Calculated properties

TASK on r2SCAN geometries gives ZnO (P63mc) with Ti on 1.39% of the Zn sites (5.9×10²⁰ cm⁻³) (periodic array of neutral dopants, at the undoped r2SCAN lattice, no spin-orbit coupling) (remark: not checked against measurements) a relative band velocity at EF (doped/undoped, with the dopant-array band-folding correction) of 0.97, an unfolded spectral weight at the Fermi level of 94 %, a projection of the band onto Ti atoms at the Fermi surface of 3.2 % and a contribution of the replaced host atom to the band at the Fermi surface before doping of 0.6 %. HSE gives osmium incorporated on the magnesium sublattice in periclase (magnesium oxide) (charge +3, spin 3/2, about Oh symmetry, nucleus: Os with 6 O at 1.96 to 1.97 Å, part of the defect and with the most spin) a ∫(ρ↑ − ρ↓) dV over the atom's Voronoi cell of 2.071 electrons, a local s-channel spin population (PAW-sphere projection) of 0.109 electrons, an integrated p spin density inside the atomic PAW sphere of 0.016 electrons, a d contribution to the site's PAW-sphere spin magnetisation of 2.097 electrons and a f-electron spin density integrated over the atomic PAW sphere of -0.022 electrons. one-shot HSE06 on r2SCAN+rVV10 orbitals and geometries predicts that a free-standing (001) slab of polar orthorhombic (Pca21) ZrO2 with 6 cation layers (polarization along the c axis, 1×2 cell, 2 added OH⁻ ions on the positive face and 2 added H⁺ ions on the negative face, 1 Ta_Zr with 1 N_O in the 53 Å² cell, dopants in the middle layers) (remark: not checked against measurements) has a dissolution energy of monoclinic TaON in the host, releasing monoclinic ZrO2 of 0.490 eV per Ta. HSE gives titanium incorporated on the zirconium sublattice in monoclinic zirconia (charge -1, spin 1/2, about C1 symmetry, nucleus: Zr with 7 O at 2.06 to 2.29 Å, 3.43 Å from the atom with the most spin) (remark: hardly checked against measurements for such a metal; the isotropic part is numerically unsure by about 3 MHz; the isotropic part lacks core polarization) an isotropic hyperfine parameter a for zirconium-91 of -4.23 MHz. r2SCAN+rVV10 predicts that an F atom (bonded to As of the surface) of reacted SF6 (split into F3S (with no bond to the surface), F (on In), F (on As) and F (on Ga)) on bare In0.5Ga0.5As(110) (coverage 0.69 per nm²) (remark: the alloy is an ordered stand-in; other products may be lower) has a length of the F-As bond to the substrate of 1.79 angstrom and a z coordinate relative to the highest non-hydrogen atom of the slab without adsorbate of 0.8 angstrom. r2SCAN+rVV10 gives the reaction Si-H* + SiH2(NHtBu)2 → Si-SiH2(NHtBu)* + tBuNH2 (ligand exchange on a hydrogen-ended surface) on (2×1) dimer reconstruction of silicon (100) bearing one chemisorbed hydrogen atom on each dimer atom (in-plane supercell area of 1.18 nm²) (remark: not checked against measurements; a lower path may exist; crowded by its periodic images; the saddle may be that of another motion) a forward barrier from the adsorbed state of 1.27 eV, a transition state energy ETS referenced to the non-interacting reactants of 0.70 eV, a reverse barrier from an intermediate of 0.83 eV and an overall ΔE‡ including the desorption step (greatest rise from any state to any that follows it) of 1.27 eV. HSE gives titanium incorporated on the hafnium sublattice next to phosphorus incorporated on the silicon sublattice in zircon-type hafnium silicate (spin-1 center in the -3 charge state, symmetry close to C1) a net spin magnetization summed over all Hf sites of 0.02 electrons, a net spin magnetization summed over all O sites of 0.23 electrons, a net spin magnetization summed over all P sites of 0.01 electrons, a net spin magnetization summed over all Si sites of 0.02 electrons and a net spin magnetization summed over all Ti sites of 1.72 electrons. r²SCAN gives an O atom (bonded to 3 Ga; 2.69 Å from the defect) at an O vacancy holding one H (charge -1; as H on metal; the missing O was bonded to 3 Ga; nearest metals Ga at 1.6 Å, Ga at 2.1 Å, Ga at 2.2 Å, Zn at 3.2 Å and Ga at 3.6 Å) in amorphous Ga-Zn oxide (Ga:Zn = 5:1) (remark: such values missed their lab check; a learned potential made the glass; metals trap two of the electrons) a ¹⁷O quadrupole coupling constant (C_Q) of 6.16 MHz and a quadrupole asymmetry parameter η of 0.14. r2SCAN-D4/SMD//B3LYP-D4 predicts that the wet-etch step in which H3PO4(aq) and H3O⁺(aq) together cleave the B-O bond of B(OH)2-OSi(OH)3 (model cluster for borosilicate glass) (1 M pre-complexed etchant, +3 explicit H2O, associative route) (remark: this method missed its lab check) has a Gibbs free energy barrier at 25 °C (largest rise from the reactants or any preceding minimum) of 57.7 kJ/mol and a base-10 logarithm of the per-bond Eyring rate in s⁻¹ at 25 °C and a pre-associated etchant concentration of 1 mol L⁻¹ of 2.7. rev-vdW-DF2 gives SiH3Cl on δ-Ni2Si(100) in the b < a < c setting, Ni-terminated, precovered with Cl (5.7 nm⁻²) (in-plane cell area 1.05 nm²) (remark: this method missed its lab check on clean surfaces; the layer rearranges into a higher form than its reference, and a lower one may exist; it may split as it lands) a shift in adsorption energy vs. the clean surface (positive if weaker) of 0.43 eV. RPBE on r2SCAN geometries gives gold on a lattice site in hafnium (Hf) [No. 194] (remark: not checked against measurements) a solution energy of Au relative to bulk Au of -0.52 eV. DD-PBE0 on HSE06 geometries gives Co on Ti's site in rutile TiO2 [P42/mnm] (charge -1, spin 2, about D2h symmetry, nucleus: O with 3 Ti at 1.94 to 1.99 Å, 4.5 Å from the atom with the most spin, mean of 2 alike) (remark: the ground state is unsure; the sign means little, as η is near 1) a ¹⁷O nuclear quadrupole coupling e²Qq/h of 1.49 MHz. harmonic transition-state theory on optB88-vdW//rev-vdW-DF2 gives the conversion of adsorbed N2H4 to adsorbed NH2NH plus adsorbed hydrogen on Rh(111) covered beforehand by 1.3 hfac per nm² (1.57 nm² cell, hfac: hexafluoroacetylacetonate) (remark: the same calculation in rev-vdW-DF2 missed its lab check on clean surfaces' barriers) a log10(k1/s⁻¹), forward step, T = 200 °C of 3.6, a log10(k1/s⁻¹), forward step, T = 300 °C of 5.3, a log10(k1/s⁻¹), forward step, T = 400 °C of 6.5 and a log10 of the reverse rate coefficient in s⁻¹ per surface site at 300 °C, for unit coverages of the reacting species of 3.6. HSE06 on r2SCAN+rVV10 geometries predicts that cation-codoped polar orthorhombic ZrO2 containing La (12.5% of cation sites) and Mo (6.25% of cation sites) (fully relaxed, one Zr26La4Mo2O64 SQS, uniform switching through the tetragonal P4_2/nmc structure) (remark: the tetragonal structure is distorted) has a calculated band gap Eg (at the transition state) of 3.26 eV. LAK on r2SCAN geometries predicts that an O atom (bonded to 2 Ga and 1 Zn at 1.84 to 1.97 Å) (the higher in coupling of 2 such) in amorphous Ga-Zn-O with Ga:Zn = 1:1 (quenched structure 5, no defects) (remark: such values missed their lab check; a learned potential made the glass) has a ¹⁷O quadrupole coupling constant (C_Q) of 4.54 MHz. RPBE on r2SCAN geometries gives osmium diffusion by exchange with a vacancy in niobium disilicide (NbSi2) [No. 180] (substitutional on the Nb site, paired with V_Nb) (remark: not checked against measurements) a solute–vacancy binding energy (positive = attractive) of 0.41 eV. ωB97M-V/SMD//B3LYP-D4 predicts that the transition state in the aqueous oxidation of the Si-H bond of Si-H at a corner of a ten-atom cage cut from silicon and capped with H, as on a (111) face (a cluster model of silicon) by H2O2 with HF (3 further explicit waters, etchant at 1 mol/L, its parts already together, one-step oxidation; at this point: Si-O forms, H-O forms, Si-H breaks, O-O breaks and 4 H transfers) has a Wiberg bond index of the Si–H bond to the leaving group of 0.71, a q_IAO(central Si) of 0.35 e, an IAO partial charge of the leaving hydrogen atom of -0.10 e and a bond order (Wiberg) of the nascent Si–O bond of 0.38. r²SCAN gives a Ga atom (bonded to 6 O; 3.85 Å from the defect) at an O vacancy holding one H (charge -1; as H on metal; the missing O was bonded to 2 In and 1 Ga; nearest metals In at 1.6 Å, Ga at 1.8 Å, In at 2.5 Å, Ga at 3.1 Å and Ga at 3.3 Å) in amorphous In-Ga-O with In:Ga = 1:2 (remark: not checked against measurements; a learned potential made the glass; metals trap two of the electrons, and in HSE06 such forms are almost never as stable as charge +1; without the cell's charged background, about 0.2 eV higher per unit of positive charge; with the core hole its sign may differ) a Ga 1s binding energy shift in the initial-state approximation, relative to the Ga mean in the pristine film of -0.30 eV and an initial-state contribution to the Ga 1s binding energy shift, referenced to the same atom with no defect present of -0.18 eV. transition-state theory on RPBE with r2SCAN+rVV10's prefactor gives a single W adatom on Cu(100) with 0.25 ML Ni substituted into the top layer (remark: not checked against measurements; probably depends on the cell's size; functionals disagree on its spin; the added element's arrangement is assumed; the prefactor is assumed, and may be tenfold off) an atomic exchange rate per path, adatom with surface atom, at 25 °C of 1.6e+06 s⁻¹, an atomic exchange rate per path, adatom with surface atom, at 100 °C of 3.1e+07 s⁻¹, an atomic exchange rate per path, adatom with surface atom, at 250 °C of 9.1e+08 s⁻¹ and an atomic exchange rate per path, adatom with surface atom, at 400 °C of 5.9e+09 s⁻¹. ωB97M-V/SMD//B3LYP-D4 gives the oxidation of the Si-C bond in the SiC-or-SiCO model cluster Si(OH)2F-CH2SiH3 by H2SO5 in water (3 more explicit waters, c(etchant) = 1 mol/L, etchant preassembled, oxidation in multiple steps) (remark: this method missed its lab check; the change with temperature is unreliable; probably too high, as this functional overestimates saddles with a long O-O bond) a Gibbs free energy barrier at 80 °C (largest rise from the reactants or any preceding minimum) of 153.0 kJ/mol, a base-10 logarithm of the per-bond Eyring rate in s⁻¹ at 80 °C and a pre-associated etchant concentration of 1 mol L⁻¹ of -9.8, a Gibbs free energy barrier at 130 °C (largest rise from the reactants or any preceding minimum) of 163.9 kJ/mol and a base-10 logarithm of the per-bond Eyring rate in s⁻¹ at 130 °C and a pre-associated etchant concentration of 1 mol L⁻¹ of -8.3. PBEsol on HSE06 geometries gives nitrogen incorporated on the oxygen sublattice next to aluminum incorporated on the lanthanum sublattice in hexagonal lanthanum oxide [No. 164] (charge +2, spin 1/2, on the O site with 4 La at a mean 2.39 Å, about C1 symmetry, nucleus: N with 1 O at 1.37 Å, 1 Al at 1.94 Å and 2 La at 2.65 to 2.88 Å, part of the defect and with the most spin) an isotropic hyperfine parameter A_iso of ¹⁴N of 17.1 MHz, a ¹⁴N anisotropic hyperfine constant b (A∥ = a + 2b) of 30.0 MHz, a ¹⁴N quadrupole coupling constant e²qQ/h of -5.65 MHz and a ∫(ρ↑ − ρ↓) dV over the atom's Voronoi cell of 0.612 electrons. rev-vdW-DF2 gives ZnCl2 adsorbed on Ru(0001) precovered with 15.7 Zn per nm² (1.02 nm² cell) a d_min(Zn_ads-Zn_surf) of 2.62 angstrom, a minimum adsorbate–surface Cl–Zn distance of 2.42 angstrom and a r_max(Zn–Cl), adsorbate-internal bonds of 2.41 angstrom. HSE gives a hydrogen interstitial defect next to a vacant boron site in c-boron nitride (charge 0, spin 1, about C3v symmetry, nucleus: N with 4 B at 1.56 to 1.58 Å, 2.45 Å from the atom with the most spin, mean of 3 alike) an integrated p spin density inside the atomic PAW sphere of 0.026 electrons. binary-encounter-Bethe (BEB) theory on G0W0 levels//ωB97X-D3(BJ) predicts that gaseous Al(allyl)2 (name: bis(allyl)aluminium) (remark: not checked against measurements) has a total EI cross section (8 eV) of 0.234 Å², a total EI cross section (10 eV) of 1.07 Å², a total EI cross section (12 eV) of 2.27 Å², a total EI cross section (15 eV) of 4.66 Å², a total EI cross section (20 eV) of 9.19 Å² and a total EI cross section (30 eV) of 15.4 Å². RPBE//r2SCAN+rVV10 gives the removal of one surface atom as SiH4(g) on 4H-SiC(0001) with one H on each top Si atom, after adsorbing 12.2 H per nm² (surface area of 0.98 nm² per cell) (remark: not checked against measurements; a rebuilt layer, which a real surface needn't reach; an upper bound; on the hexagonally stacked one of this polytype's two terraces) an E_removal (easiest site found, any ligands from the surface) of 0.05 eV. RPBE gives VN [Fm-3m] (in tension along [110], other stresses relaxed) (remark: in r2SCAN the structure is unstable, or nearly so, even before it's strained) a σ_true at 1% tensile strain of 3.57 GPa, a σ_true at 2.5% tensile strain of 8.36 GPa, a σ_true at 5% tensile strain of 14.6 GPa, a σ_true at 7.5% tensile strain of 17.8 GPa, a σ_true at 10% tensile strain of 20.5 GPa and a σ_true at 12.5% tensile strain of 24.7 GPa. CCSD(T)//ωB97X-D3(BJ) gives the gas-phase dissociation SbCl3(NHMe2) → SbCl3 + HNMe2 (remark: not checked against measurements) a bond strength (BDE, 0 K) of 0.61 eV. RPBE//r2SCAN+rVV10 gives the etch step ClF3(g) → ClF (on 1 Si) + 2 F (each on 1 Si) (ClF3 breaking its Cl-F bond) on bare β-Si3N4(0001) (1.50 nm² cell) (remark: not checked against measurements; the surface is metastable, as it has a lower form) an energy of the product state with respect to the non-interacting reactants of -7.06 eV. harmonic transition-state theory on optB88-vdW//rev-vdW-DF2 gives decomposition of adsorbed SiFCH3 to adsorbed CH3 and adsorbed SiF on Si/Ti-terminated Ti5Si3(0001) (remark: the same calculation in rev-vdW-DF2 missed its lab check on barriers; the program warned about an electronic state) a log10(k1/s⁻¹), forward step, T = 200 °C of -0.6, a log10(k1/s⁻¹), forward step, T = 300 °C of 2.0, a log10(k1/s⁻¹), forward step, T = 400 °C of 3.8 and a log10 of the reverse rate coefficient in s⁻¹ per surface site at 300 °C, for unit coverages of the reacting species of 0.1. rev-vdW-DF2 gives SiH2Cl2 on Si-terminated CoSi2(111) pre-covered with 3.4 EtCp nm⁻² (in-plane cell area 1.49 nm²) (remark: this method missed its lab check on clean surfaces; the layer has a lower arrangement that the search missed; the clean surface's cell may differ in width) a shift in adsorption energy vs. the clean surface (positive if weaker) of -0.04 eV. PBEsol on r2SCAN geometries predicts that an extra Y atom in amorphous Ta50C25N25 (relaxed from the largest voids, mean over sites) (remark: the same calculation in r2SCAN missed its lab check; a learned potential made the glass; single hops understate the barrier to diffusion) has a minimum migration energy for one hop of 2.50 eV and a solution energy at the saddle point of the lowest-barrier hop, relative to bulk Y of 1.99 eV. HSE06 ΔSCF on r2SCAN geometries gives an O atom (of a hydroxyl; neighbours In at 2.12 Å (which has 5 O), Zn at 2.17 Å (4 O), In at 2.35 Å (6 O); H at 0.987 Å; 0.99 Å from the defect) at interstitial H (charge -1; as a hydroxyl; nearest metals In at 2.3 Å, Zn at 2.4 Å, In at 2.5 Å, In at 2.7 Å and In at 2.9 Å) in amorphous oxide with a metal composition of In:Ga:Zn = 10:1:1 (remark: a learned potential made the glass; it may ionize in a larger cell; metals trap two of the electrons, and in HSE06 such forms are almost never as stable as charge +1; includes a lasting rearrangement of the glass; without the cell's charged background, about 0.2 eV higher per unit of positive charge) an O 1s chemical shift in binding energy, referenced to the average of all O sites in the defect-free film of 1.41 eV.